Simulation summary

Formula, Space group, System, experiment, Method, Remark, Result
CuAl2-type AgIn2, -, "substitutional Y on the In site (Y_In), site fraction 1/16", -, PET-MAD-S 1.6 (machine-learned potential), -, substitution energy -1.48 eV
ThNAt, P4/nmm, "two-dimensional crystal, 2-layer", -, rVV10, -, electron affinity 3.17 eV
GeSb2Te4, R3m, "substitutional Rh on the Ge site (Rh_Ge), site fraction 1/7", -, rev-vdW-DF2, -, calculated gap between filled and empty levels 0.000 eV
(10-11) Ag3Ga2 surface, R-3, 12.0 Å thick film, -, DFT-PBEsol, "doubtful: the cells may differ in a second way, such as a distortion that only some of them made, so their differences needn't come from the stated change", surface energy 0.61 J/m2
Ag6Al5, Cm, "Pb substituting for Al (next to 4 Ag and 8 Al), 1 in 15", -, DFT-r2SCAN, -, density of states within about 0.4 eV of the Fermi level 0.306 states/eV per atom
YZrP2, R-3m, -, -, DFT-PBEsol, -, bulk modulus 118 GPa
(001) Sr5Ca2 surface, C2/m, 9.1 Å thick film, -, DFT-r2SCAN, -, density of states within about 0.2 eV of the Fermi level 1.278 states/eV per atom
argutite (GeO2), -, "substitutional H on the O site (H_O), site fraction 1/16", "undoped GeO2 (rutile, P42/mnm): band gap = 4.68 eV", DFT-HSE06, -, calculated widest gap near the Fermi level 3.789 eV; calculated gap between filled and empty levels 0.000 eV
CoCl3, C2/m, "sheet, 3 layers", -, HLE17, -, calculated smallest direct gap 1.626 eV
Be3Cd12As2Se13, P1, close pair, -, r²SCAN+D4, -, interaction energy of the pair (negative for attraction) -1.092 eV
(100) Sr2Pd4P3 surface, I-4m2, 8.4 Å thick film, -, HISS, -, work function 3.74 eV
Ti2FeIn, P4/mmm, -, -, DFT-PBEsol, -, volume 15.6 Å³/atom
(0001) IrRh3Cu3 surface, P6_3/m, 10.8 Å thick film, -, vdW-DF3-opt2, -, work function 5.44 eV
TaW2N3, P3m1, "neutral W-site vacancy (V_W) (site 3 of 4), 48 atoms per supercell", -, DFT-r2SCAN, -, density of states within about 0.4 eV of the Fermi level 0.470 states/eV per atom
Au4Ag, I4/mmm, "neutral Au-site vacancy (V_Au) (next to 12 Au), 25-site supercell, μ_Ag at the Ag-rich limit", -, DFT (LDA), doubtful: it includes the strain energy of another functional's geometry, defect formation energy 1.55 eV
HfSn3S4Se4, P1, "substitutional Cl on the S site (Cl_S) (site 1 of 3), site fraction 1/12", -, rVV10, -, substitution energy -1.10 eV
orthorhombic LaInO3, Pnma, -, -, r²SCAN-L, doubtful: it includes the strain energy of another functional's geometry, energy of formation -2.75 eV/atom
VPt3S3Se5, Cm, "sheet, 1 layer", -, r²SCAN+D3(BJ), -, largest spin moment on one atom 1.262 μB
(100) TaCo5 surface, Cmmm, 5.3 Å thick film, -, DFT-r2SCAN, -, surface energy 2.65 J/m2
η2-AlCu, C2/m, -, -, mBEEF, -, density of states within about 0.4 eV of the Fermi level 0.206 states/eV per atom
Cd4Zn4S5Te3, P3m1, "neutral Te vacancy (next to 4 Zn), 48-atom cell", -, WC, -, net spin moment of the cell 0.000 μB; largest spin moment on one atom 0.000 μB
Sr2RuRhSi2, P-4m2, -, -, SevenNet-0 (machine-learned potential), -, elastic constant C44 16.82 GPa; Poisson's ratio (Hill average) 0.254
Sc2ZrCoCu2Al3, Amm2, -, -, HISS+SOC, -, volume 16.4 Å³/atom
(101) VMo2B2 surface, P4/mbm, 9.6 Å thick film, -, MS-B86bl, -, work function 3.73 eV
Na2Li2SrP2, R-3m, "neutral Na antisite on the Li site (Na_Li), 49 atoms per supercell", -, r²SCAN+rVV10, -, calculated widest gap near the Fermi level 1.486 eV; calculated gap between filled and empty levels 1.486 eV
(010) ZnGePAs surface, Cc, 7.8 Å thick film, -, DFT-PBEsol, -, electron affinity 4.62 eV
Ti2In3, P4/m, -, -, PET-OMat-S (machine-learned potential), -, lowest optical phonon at the zone centre (negative if imaginary) 91.13 cm⁻¹
(100) CsKS surface, P4/nmm, 15.1 Å thick film, -, DFT-PBEsol, -, electron affinity 1.14 eV
(010) WMoGe2Si2 surface, Amm2, 4.6 Å thick film, -, HISS, -, work function 4.56 eV
VNi5, Cmmm, -, -, MEAM (force field), doubtful: it relaxed to a cell whose proportions differ from the given one's by over 8%, volume 11.6 Å³/atom
NbIr3, Pm-3m, "Pb substituting for Ir, 1 in 24", -, r²SCAN+SOC, -, substitution energy 3.16 eV
CoPd, -, "(10-10) surface slab, film thickness ~9 Å, {211}-oriented with respect to the parent cubic axes, Pt in place of the outermost Pd", -, TM, -, work function 5.02 eV